Computed values

Within r2SCAN+rVV10//rev-vdW-DF2, the reaction COH* → OH* + C* on Ir(100) (remark: the same calculation in rev-vdW-DF2 missed its lab check) is found to have an activation barrier from the adsorbed reactant of 1.41 eV. Within optB88-vdW//rev-vdW-DF2, the reaction CH3CH2OH* → CH2CH2OH* + H* on Ru(0001) precovered with 2.5 acac per nm² (1.59 nm² cell, acac: acetylacetonate) (remark: the same calculation in rev-vdW-DF2 missed its lab check on clean surfaces' barriers) is found to have an activation barrier from the adsorbed reactant of 0.83 eV and a reverse activation barrier from the separately adsorbed products of 0.60 eV. Within RPBE//rev-vdW-DF2, CH₃CO* → CH₃* + CO* on Rh(111) precovered with 11.9 O atoms/nm² (simulation cell of 1.01 nm² in the surface plane) is found to have an activation barrier from the adsorbed reactant of 1.37 eV, a reverse activation barrier from the separately adsorbed products of 1.78 eV and an energy of the transition state less that on the clean surface, both relative to the gas of 0.97 eV.